With r²SCAN, we obtain for near-interface N vacancy in Al2O3/GaN(0001) (6.2 Å into the GaN from interface 2, the N face, (000-1), of GaN against Al2O3, total charge +1, reaction: the N vacancy + H2 → 2 H on its cations) (remark: one path at one site in one model; not checked against measurements) a forward reaction barrier of 0.09 eV, an activation energy for the reverse reaction, Ea,r of 2.04 eV and a ΔE_rxn of -1.94 eV.
Calculations on the reaction HfCpCl3 → Hf(C5H5)Cl2* + Cl* (HfCpCl3 = trichloro(cyclopentadienyl)hafnium) at a full inhibitor layer of aniline (bound by aniline → C6H6N* + ½ H2; 1.9 per nm²), less one molecule per cell, on clean ruthenium (0001) surface (surface cell area 1.57 nm²) with r2SCAN+rVV10 (remark: not checked against measurements; an unconfirmed saddle) yield an apparent barrier (transition state vs. separated reactants) of -2.73 eV and a ΔETS, inhibited minus uninhibited surface, each at its best site of 0.15 eV.
With r2SCAN ΔSCF, we obtain for a P dopant on a N site adjacent to interstitial Ga in gallium nitride (charge +1, atom: P with 5 Ga at 2.24 to 2.32 Å, part of the defect) (remark: such values missed their lab check, which had only other elements) a P 2p binding energy minus that of phosphorus substituting for gallium in charge state +2 of -5.20 eV, a P 2p BE shift due to initial-state effects, relative to the P-on-Ga defect at q = +2 of -4.62 eV and a final-state component of the P 2p CLS (vs. P_Ga with q = +2) of -0.58 eV.
Calculations on an ordered monolayer of the carboxylic acid C11H5F17O2 (R-COOH → RCOO* + ½ H2, R = 1H,1H,2H,2H-perfluorodecyl) on bare Cu(100) substrate (coverage 3.16 molecules nm⁻², 1 per surface cell) with rev-vdW-DF2 (remark: this kind of calculation missed its lab check; such tilts were far too large) yield an angle between the chain axis and the surface normal of 31 degrees.
Calculations on an In atom (with a share of the trapped electrons; neighbours O at 2.15, 2.16, 2.35 and 2.35 Å; nearest metal Zn at 2.96 Å; 1.63 Å from the defect) at an O vacancy holding one H (charge -1; as H on metal; the missing O was bonded to 1 Ga and 2 Zn; nearest metals In at 1.6 Å, In at 1.8 Å, Zn at 1.9 Å, Zn at 3.5 Å and In at 3.6 Å) in non-crystalline In–Ga–Zn oxide with [In]:[Ga]:[Zn] = 5:1:3 with HSE06 ΔSCF on r2SCAN geometries (remark: not checked against measurements; a learned potential made the glass; it may ionize in a larger cell; metals trap two of the electrons, and in HSE06 such forms are almost never as stable as charge +1; without the cell's charged background, about 0.2 eV higher per unit of positive charge) yield a core-electron binding energy shift ΔCEBE of In 3d from the In mean in the defect-free film of -0.46 eV.
With r²SCAN, we obtain for bulk Si (Fd-3m) containing Sb_Si defects at a site fraction of 0.463% (2.3×10²⁰ cm⁻³) (periodic dopant array, charge state q = 0, cell fixed to the undoped r2SCAN lattice, local symmetry -43m) (remark: not checked against measurements) an average distance from Sb to its nearest neighbors of 2.564 angstrom, a Sb off-center displacement of 0.00 angstrom and an average nearest-neighbor distance of the replaced atom in the undoped crystal of 2.357 angstrom.
Calculations on AlH(N(CH3)2)2 on the Al/Rh-terminated RhAl(110) surface with detailed balance with unit sticking on rev-vdW-DF2 (remark: this method missed its lab check on binding energies) yield a log10 k_des (s⁻¹) at 200 °C of -15.4, a log10 k_des (s⁻¹) at 300 °C of -9.3 and a log10 k_des (s⁻¹) at 400 °C of -5.1.
With B3LYP-D4/C-PCM, we obtain for the first transition state in the aqueous cleavage of the Hf-O bond of Hf(OH)3-OZr(OH)3 (a cluster model of doped or mixed HfO2) by HF2⁻ (3 further explicit waters, etchant at 1 mol/L, a path on which the metal first binds the new group; at this point: Hf-F forms) a d(Hf–O) for the bond to the leaving group of 1.981 angstrom, an imaginary frequency magnitude of 81 cm-1, a forming Hf–F bond distance of 3.041 angstrom and a bond angle between the attacking and departing groups of 81 degrees.
Calculations on the gas-phase dissociation SiMeCl⁻ → SiCl⁻ + CH3 with ωB97M-V//ωB97X-D3(BJ) (remark: not checked against measurements) yield a dissociation energy at 0 K of 2.81 eV.
Calculations on the gas-phase reaction AlCl(NH2)2 → Al(NH2)2 + Cl with a collision-limit estimate on PBE0-D3(BJ) (remark: not checked against measurements) yield a log10 k∞ (s⁻¹), upper bound, 200 °C of -37.9, a log10 k∞ (s⁻¹), upper bound, 300 °C of -28.4 and a log10 k∞ (s⁻¹), upper bound, 400 °C of -21.7.
With r2SCAN+rVV10, we obtain for AlCl3 adsorbed on bare Ag(111) (coverage 0.87 per nm², intact) a net charge of the adsorbed species by Bader partitioning of -0.19 e and an adsorption-induced work function change of 0.64 eV.
With a collision-limit estimate on r2SCAN-D4//PBE0-D3(BJ), we obtain for the gas-phase reaction Mn(MeCp)(CO)3 → Mn(MeCp)(CO)2 + CO (remark: not checked against measurements; a ground state's spin is unsure) a log10 k∞ (s⁻¹), upper bound, 200 °C of -7.3, a log10 k∞ (s⁻¹), upper bound, 300 °C of -2.7 and a log10 k∞ (s⁻¹), upper bound, 400 °C of 0.5.
With PBE0-D3(BJ)/SMD//B3LYP-D4, we obtain for the aqueous oxidation of the Ge-H bond of Ge(GeH3)2(OH)-H (a cluster model of germanium) by H2O2 (3 further explicit waters, etchant at 1 mol/L, one-step oxidation) (remark: this method missed its lab check; B3LYP-D4 and ωB97M-V disagree, so the saddle may be misplaced; ωB97M-V's barriers for Ge and SiGe are far above those from measured etch rates) a Gibbs free energy barrier at 25 °C (largest rise from the reactants or any preceding minimum) of 119.5 kJ/mol and a log10(k_Eyring/s⁻¹) per bond at 25 °C with 1 mol/L etchant of -8.1.
Calculations on a freestanding (101)-oriented HfO2 thin film 8 cation layers thick, cut from the ferroelectric orthorhombic Pca2_1 phase (polar axis along c, clean surfaces) with r2SCAN on r2SCAN+rVV10 geometries (remark: not checked against measurements; includes the effect of the field from its faces' net charge; it may have no barrier to the lower form; only metastable) yield a slab energy in excess of the bulk crystal divided by the total area of both surfaces of 2.098 J/m² and an energy difference E − Em (m: bulk monoclinic P21/c phase) of 657.5 meV per cation.
Calculations on the band of the symmetric Si-H stretch of SiH2 bonded to Ge and Si (one mode per cell) at the reacting site after the step Si2H6(g) → Si2H5* + H* (at the two atoms of one dimer (bare Si and bare Ge)) on otherwise H-terminated Si(001)-2×1 (2.4 nm² surface cell) with PBEsol (remark: the product may have lower forms) yield a harm. freq. of 2113 cm-1.
With r2SCAN+rVV10, we obtain for one W atom on free-standing monolayer h-BN with a single N vacancy (at the transition state for passing through) a height above the mid-plane of the sheet of 0.62 angstrom, a net atomic charge of W from Bader analysis of 0.97 e, a local magnetic moment on the W atom from Hirshfeld partitioning of 1.16 μ_B, a total spin magnetic moment of 1 μ_B, a r_min(W–B) of 1.94 angstrom and a r_min(W–N) of 1.96 angstrom.
With r2SCAN+rVV10//rev-vdW-DF2, we obtain for SiFI3 adsorbed on the Si-terminated NbSi2(10-12) surface (remark: the same calculation in rev-vdW-DF2 missed its lab check on binding energies) a G_ads (harmonic), 10 Pa, 200 °C of 0.62 eV, a G_ads (harmonic), 10 Pa, 300 °C of 0.88 eV and a G_ads (harmonic), 10 Pa, 400 °C of 1.15 eV.
Calculations on the gas-phase reaction Ag(dmamp) → Ag + dmamp (dmamp: 1-dimethylamino-2-methyl-2-propoxo) with a collision-limit estimate on ωB97M(2)//PBE0-D3(BJ) (remark: not checked against measurements) yield a log10 k∞ (s⁻¹), upper bound, 200 °C of -7.9, a log10 k∞ (s⁻¹), upper bound, 300 °C of -3.6 and a log10 k∞ (s⁻¹), upper bound, 400 °C of -0.5.
Calculations on hexagonal MgAu2Ga (space group P63/mmc, #194) (crystal structure from r2SCAN) with r2SCAN+SOC yield a mean Fermi velocity vF of 11.5 ×10⁵ m/s.
With r2SCAN-D4//ωB97X-D3(BJ), we obtain for the gas-phase oxidative addition Rh(C2H4)Cp + H2 → RhH2(C2H4)Cp (remark: the same calculation in ωB97M-V missed its lab check on transition metals' reaction enthalpies) a reaction enthalpy ΔHr (298 K) of -129.0 kJ/mol.
Calculations on a Na dopant on an Al site in monoclinic YAl3N4 (space group Cm, #8) (ordered compound, not a random alloy, Wyckoff site 2a, 4 × N at d_avg = 1.95 Å) with r2SCAN with HSE06 band edges (remark: the host's gap may be too narrow) yield a (0/-) defect level above the top of the valence band of 1.25 eV, a (0/-) defect level below the bottom of the conduction band of 2.46 eV, a (-/2-) defect level above the top of the valence band of 1.51 eV and a (-/2-) defect level below the bottom of the conduction band of 2.20 eV.
With HSE06-D3(BJ)//r2SCAN+rVV10, we obtain for the reaction YH2* + F* + SiH4(g) → YH3* + SiH3F(g) at a top Y atom (originally bonded to 8 F) on YF3(010) (1.66 nm² cell) (remark: not checked against measurements) a reaction energy of the ligand's uptake of 1.22 eV.
With optB88-vdW//r2SCAN+rVV10, we obtain for the reaction MoOCl4 → MoOCl2* + Cl* + Cl* (in which further bonds part too) on clean C54-TiSi2(001) (surface cell area 1.57 nm²) (remark: not checked against measurements; other bonds change too; the slab has a lower form) a final-state energy with products adsorbed, relative to reactants at infinite separation of -6.56 eV.
With RPBE on r2SCAN geometries, we obtain for dissolved Mo in Ta2N (space group P-31m) (rich limits set by the pure elements or spontaneous vacancies, ignoring other compounds) (remark: not checked against measurements; a lower, disordered structure isn't counted; this route is in doubt) an equilibrium activation energy for diffusion by the interstitial mechanism, relative to its most stable site (Ta-rich limit) of 7.86 eV and an equilibrium activation energy for diffusion by the interstitial mechanism, relative to its most stable site (N-rich limit) of 9.03 eV.